LAK on r2SCAN geometries gives a Zn atom (bonded to 4 O; 3.84 Å from the defect) at interstitial H (charge -1; as a hydroxyl; nearest metals Ga at 2.5 Å, In at 2.7 Å, Zn at 3.0 Å, In at 3.4 Å and In at 3.5 Å) in amorphous InGaZnO4 cooled from the melt at 270 K/ps (remark: such values missed their lab check; a learned potential made the glass; it may ionize in a larger cell; metals trap two of the electrons, and in HSE06 such forms are almost never as stable as charge +1) a quadrupole coupling C_Q of ⁶⁷Zn of -22.3 MHz.

r2SCAN with semicore states gives a Zn atom (bonded to 4 O at 1.92 to 2.05 Å) in amorphous phase of In-Ga-Zn-O with 1:1:4 cation stoichiometry (defect-free, melt-quenched sample 2) (remark: such values missed their lab check; a learned potential made the glass) a quadrupole coupling C_Q of ⁶⁷Zn of -19.9 MHz.